Au(111) in contact with ScB₂(10−11) (aluminium diboride structure) / r2SCAN+rVV10 / W_sep 2.61 J/m2 / adhesion work (no more than twice the surface energy of the metal) 2.45 J/m2 / interfacial distance 2.11 angstrom